First-principles data

Crystal & Case & Method & r_B–Br (breaking bond) [angstrom] & Mayer bond order (MBO) of the B–Br bond being broken & r_H–O (breaking bond) [angstrom] & Mayer bond order (MBO) of the H–O bond being broken & d(B–O) of the forming bond [angstrom] & Mayer's bond order for the nascent boron-oxygen bond \\
\hline
the transition state of the gas-phase protolysis BBr2OH + H2O → BBr(OH)2 + HBr & singlet path & ωB97X-D3(BJ) & 2.54 & 0.50 & 1.13 & 0.55 & 1.50 & 0.96 \\